With HSE06, we obtain for Al₅N₄As in Cm a N(E) within ~0.4 eV of EF of 0.083 states/eV per atom.

With MS-B86bl, we obtain for Rh₃Ir in I4/mmm (remark: doubtful: it includes the strain energy of another functional's geometry) a formation enthalpy of 0.0 eV atom⁻¹.

With HSE06, we obtain for a film with its surfaces parallel to the (100) planes of GaAu₅Ba₂ (thickness: approx. 10 Å, indexing: ordered cell, substitution: Ag for outermost Au) a calculated band-gap energy of 0.0 eV.

Calculations on TaTi(100) in Cmmm (6.9 Å thick) with r²SCAN+SOC (remark: doubtful: the cells may differ in a second way, such as a distortion that only some of them made, so their differences needn't come from the stated change) yield a N(E) within ~0.2 eV of EF of 1.885 states/eV per atom.

With PBEsol, we obtain for MoTa₅(101̄0) in P3̄m1 (15.9 Å thick) a specific surface energy of 3.1 J/m².

Calculations on VMnTlCl₆ in P312 with r2SCAN yield a formation enthalpy of -1.5 eV atom⁻¹.

Calculations on SnFeRuZr(110) in F4̄3m (4.4 Å thick) with HSE06 (remark: doubtful: this k-mesh is coarse for a metal) yield a work function φ of 3.7 eV.

Calculations on Pd₆PtMo₂ in C2/m with EAM (force field) yield a softest optical mode frequency at q = 0 (negative if unstable) of 87.57 cm^-1.

With r2SCAN, we obtain for AgAu₃(112̄0) in P6̄m2 (4.3 Å thick) (remark: doubtful) a N(E) within ~0.2 eV of EF of 0.234 states/eV per atom.

Calculations on a neutral tin-on-tungsten antisite defect (next to 1 S and 5 Se) in SnW₃S₄Se₄ in Pm (supercell of 24 atoms) with OFR2 yield a N(E) within ~0.4 eV of EF of 0.401 states/eV per atom.

Calculations on the (101) surface of U3Si in I4/mcm (9.7 Å film) with HSE03 (remark: doubtful: it includes the strain energy of another functional's geometry) yield a specific surface energy of 1.8 J/m².

With optPBE-vdW, we obtain for cadmium on the magnesium site in half-Heusler NiMgSb in F4̄3m (1-in-8 replacement) a substitution energy E_sub of 1.0 eV.

Calculations on neutral interstitial phosphorus in Pt₂YBaP₂ in P3̄m1 (supercell size: 24 atoms, reference: pure elements) with AM05 (remark: doubtful: it includes the strain energy of another functional's geometry) yield a formation energy of 1.3 eV.

Calculations on SrV3O7 in Pmmn with HSE06 (remark: doubtful) yield a calculated widest band gap in the vicinity of the Fermi level of 3.643 eV.

With r²SCAN+SOC, we obtain for a neutral copper-on-germanium antisite defect in GaCu₂CaGe in Imm2 (supercell of 25 atoms) a N(E) within ~0.4 eV of EF of 0.394 states/eV per atom.

With MACE-MPA-0 (machine-learned potential), we obtain for a neutral barium monovacancy (next to 2 Pt and 1 Rh) in Pt₃RhBa₈ in R3̄m (supercell size: 24 atoms, reference: pure elements) a formation energy of 2.2 eV.

With PET-MAD-S 1.6 (machine-learned potential), we obtain for CuRh₆Mg₅ in Immm (remark: without LO-TO splitting) a top zone-centre optical mode of 337 cm^-1.

Calculations on ruthenium on the manganese site (site 2 of 2) in γ-manganese tetraphosphide (1-in-8 replacement) with PET-OMat-S (machine-learned potential) yield a substitution energy E_sub of -0.1 eV.

Calculations on ordered Ba₀.₈Sr₀.₂Zn in P4/mmm with PET-OMAD-S (machine-learned potential) yield a bulk modulus B of 25 GPa.

Calculations on Co₂CuSrF₈(010) in Cmmm (3.6 Å thick) with HISS yield an ionization energy of 7.4 eV.

With r²SCAN+D3(BJ), we obtain for a neutral sulfur monovacancy (site 6 of 7) in V₂Mo₂S₇Te in P3m1 (supercell of 36 atoms) a N(E) within ~0.4 eV of EF of 0.274 states/eV per atom, a spin polarization near the Fermi level of -11.30 %, a total spin magnetic moment of the cell of 4.362 μ_B and a highest spin moment of any atom of 0.902 μ_B.

Calculations on osmium on the iron site (13-fold site) in ε-Al₈Fe₅ (1-in-10 replacement) with r2SCAN (remark: doubtful) yield a total spin magnetic moment of the cell of 16.18 μ_B.

Calculations on the (100) surface of Ba2Sr6Ca in C2/m (12.6 Å film) with PBEsol yield a specific surface energy of 0.5 J/m².

With r²SCAN+D4, we obtain for the (311) surface of CaF2 in Fm-3m (6.5 Å film) an electron affinity χ of 1.4 eV.

With HSE03, we obtain for AgPt₂Zr in I4/mmm a N(E) within ~0.4 eV of EF of 0.318 states/eV per atom.

Calculations on Pd₁₂La₃Ca in P4/mmm with r2SCAN yield a N(E) within ~0.4 eV of EF of 0.419 states/eV per atom.

Calculations on SnPb₄S₃Se₂(010) in Cm (4.2 Å thick) with vdW-DF-cx yield an electron affinity χ of 3.1 eV.

With BLYP, we obtain for CuNi₂Ru in R3m (remark: doubtful) a magnetic moment of 0.2 Bohr magnetons per atom.

Calculations on RhCoF₆(112̄0) in R3̄ (5.0 Å thick) with r2SCAN yield a calculated band-gap energy of 0.5 eV.

Calculations on neutral interstitial oxygen in RbCuCl₃ (rubidium copper trichloride) in I4/mmm (supercell of 30 atoms) with HSE06 yield a calculated widest band gap in the vicinity of the Fermi level of 1.990 eV, a total spin magnetic moment of the cell of 0.000 μ_B and a highest spin moment of any atom of 0.613 μ_B.

Calculations on a film with its surfaces parallel to the (100) planes of InBaP (slab thickness of about 8 Å, surface indexed in the ordered cell) with BEEF-vdW yield a work function φ of 3.5 eV.

With HSE03, we obtain for Au substituting for V in MgV2O4 in I41/amd (1 in 8) (remark: doubtful: the cell isn't fully relaxed) a N(E) within ~0.4 eV of EF of 0.022 states/eV per atom, a spin polarization near the Fermi level of 4.17 %, a total spin magnetic moment of the cell of 2 μ_B and a highest spin moment of any atom of 1.659 μ_B.